First-principles data

1. Hf3NbO8 in I-42m, ε_[001] = -0.5%, uniaxial: DFT (PBE) energy relative to the unstrained cell 0.305 meV/atom, uniaxial stress, positive in tension -1.293 GPa
2. K2Te in Fm-3m, -1% biaxial strain in the (110) plane: DFT-LDA energy relative to the unstrained cell 0.732 meV/atom, mean in-plane stress, positive in tension -0.291 GPa
3. SnPbGe2Si16 in Pm, +4.5% biaxial strain parallel to (001): DFT (PBE) energy relative to the unstrained cell 43.22 meV/atom, mean in-plane stress, positive in tension 6.429 GPa
4. PbSnSSe in Pmm2, -3% uniaxial strain along [001]: DFT-LDA energy relative to the unstrained cell 3.619 meV/atom, uniaxial stress, positive in tension -1.554 GPa
5. MnNiP in P-62m, -3.6% biaxial strain parallel to (0001): SevenNet-0 (machine-learned potential) energy relative to the unstrained cell 27.48 meV/atom, mean in-plane stress, positive in tension -11.56 GPa
6. K2MgH4 in I4/mmm, +2.4% biaxial strain parallel to (001): SevenNet-0 (machine-learned potential) energy relative to the unstrained cell 3.225 meV/atom, mean in-plane stress, positive in tension 1.272 GPa
7. CsCl-type CuZr, +1% biaxial strain parallel to (111): EAM (force field) energy relative to the unstrained cell 2.494 meV/atom, mean in-plane stress, positive in tension 2.335 GPa
8. Mg2SiO4 in Fd-3m, +3.6% shear strain between [001] and [110]: r²SCAN+D4 energy relative to the unstrained cell 5.291 meV/atom, shear stress 5.074 GPa